Computed values

IrSi [Pnma], Hf on Si's site | RPBE on r2SCAN geometries (remark: not checked against measurements) | Hf impurity formation energy, referenced to bulk Hf and bulk Si: 0.62 eV
a-In-Ga-O (cation ratio In:Ga = 1:2), Ga atom (bonded to 4 O; 3.60 Å from the defect) at interstitial H (charge -1; as H on metal; nearest metals Ga at 1.8 Å, In at 2.0 Å, In at 2.1 Å, Ga at 3.0 Å and Ga at 3.6 Å) | LAK on r2SCAN geometries (remark: such values missed their lab check; a learned potential made the glass; usually not the lowest form at this charge) | C_Q(⁷¹Ga): -17.0 MHz
a shorted capacitor of wurtzite Al0.67Sc0.33N (0001) between Ti-ended TiN(111) electrodes, 8 cation planes thick, ordered alloy with zigzag chains of the rarer cation, rock-salt TiN strained to fit the film, abrupt single-domain model, with 1/3 N removed and 1/3 O added for each outermost cation at its top interface, at the bottom electrode | TASK on r2SCAN+rVV10 geometries (remark: the same calculation in r2SCAN+rVV10 missed its lab check; the electrode is strained by up to 5.6%; includes any change in the interface's bonding) | change in the interfacial barrier E_C − E_F on ferroelectric switching (P away from minus toward the electrode): -1.27 eV
α-Al₂O₃ [R3̄c], Zr–Hf defect pair (Zr_{Al}–Hf_{Al}), charge +1, spin 1/2, about C3 symmetry, nucleus: O with 3 Al at 1.84 to 1.99 Å and 1 Zr at 2.02 Å, 2.02 Å from the atom with the most spin, mean of 3 alike | r2SCAN on HSE06 geometries | local spin population from Voronoi analysis: 0.021 electrons
Ta2N [P-3m1], free-standing 1.78 nm thick (10-10) film, 20 atomic layers, both faces Ta-terminated and cut 0.89 Å above the next Ta layer | r2SCAN (remark: not checked against measurements; magnetic here, unlike the bulk, perhaps spuriously) | energy per atom relative to the bulk crystal at 0 K (excess atoms referenced to Ta metal): 0.257 eV per atom | nominal-area surface energy γ (0 K, excess atoms at the chemical potential of bulk Ta metal): 2.73 J m-2
isolated Nb atom on defective free-standing ML 1T-HfSe₂ (one V_Se, upper Se sublayer) | RPBE on r2SCAN+rVV10 geometries (remark: the same calculation in r2SCAN+rVV10 missed its lab check; may not be converged) | ΔE_TS for passing through the sheet (ref. adatom on pristine sheet): 1.68 eV
a-In-Ga-O (cation ratio In:Ga = 2:1), O atom (bonded to 2 In and 1 Ga; 3.25 Å from the defect) at an O vacancy holding one H (charge -1; as H on metal; the missing O was bonded to 2 In and 1 Ga; nearest metals In at 1.9 Å, In at 2.0 Å, Ga at 2.8 Å, In at 3.4 Å and In at 3.4 Å) | r2SCAN (remark: such values missed their lab check; a learned potential made the glass; it may ionize in a larger cell; metals trap two of the electrons, and in HSE06 such forms are almost never as stable as charge +1; includes a lasting rearrangement of the glass) | C_Q(¹⁷O): 4.71 MHz | EFG tensor asymmetry: 0.40
a-In-Zn-O (cation ratio In:Zn = 1:2), In atom (with a share of the trapped electrons; neighbours O at 2.18, 2.19, 2.20 and 2.46 Å; nearest metal Zn at 2.54 Å; 3.93 Å from the defect) at interstitial H (charge -1; as a hydroxyl; nearest metals Zn at 2.3 Å, Zn at 2.5 Å, In at 2.6 Å, In at 2.6 Å and In at 2.8 Å) | LAK ΔSCF on r2SCAN geometries (remark: not checked against measurements; a learned potential made the glass; it may ionize in a larger cell; metals trap two of the electrons, and in HSE06 such forms are almost never as stable as charge +1; includes a lasting rearrangement of the glass; without the cell's charged background, about 0.2 eV higher per unit of positive charge) | In 3d core-level binding energy shift relative to the In average in the defect-free film: -0.79 eV
C at the [1̄11] Σ13 (431) symmetric tilt grain boundary in bcc W, areal solute density 1/1.02 nm⁻² | r2SCAN (remark: only its sign was checked against measurements) | free-surface minus interface segregation energy per solute atom (Rice-Wang, negative = embrittling), with the solute at its as-cleaved surface site: 0.24 eV | change in work of separation per unit area (solute left in its as-cleaved position): 0.04 J m-2
am-SiO₂ with 4.1 F per nm² of surface, etch step (*O)SiF3 + Cl2(g) → *OCl + SiClF3(g) (Cl2 breaking the last Si-O back bond; once the site has reacted with 1 HF), 1.45 nm² cell, Si site starting with 1.56, 1.56 and 1.57 Å bonds to F and one 1.60 Å bond to O | r2SCAN+rVV10 (remark: not checked against measurements; one patch of a glass that a learned potential made; one site of one small amorphous model; the surface is metastable, as it has a lower form) | pre-reaction adsorption energy, negative for a bound state: -0.24 eV | reaction energy at infinite separation of both reactants and products: 1.42 eV | ΔE_rxn (separated reactants → separated products, most favourable site found): 1.29 eV | reaction energy from the separated reactants to the adsorbed products, before desorption: 1.05 eV | product desorption energy: 0.38 eV
monolayer of WSe2, one impact of a neutral 15 eV Ar atom, incident along the normal, aimed at a point 0.1 Å from the highest atom, which is Se, on a line that passes 0.10 Å from Se at the top and 1.81 Å from W 1.7 Å below the top, slab at 0 K, at the moment of the greatest force on the projectile | PBEsol on r2SCAN geometries (remark: not checked against measurements; one trajectory, not a mean) | potential energy change ΔE_pot from the resting slab and far-off projectile: 9.86 eV
Ti/Nb(110) (single adatom) | PBEsol (remark: the same calculation in r2SCAN+rVV10 missed its lab check on metal adatoms; functionals disagree on its spin) | energy change on adsorbing an isolated atom on the surface (negative if bound): -5.011 eV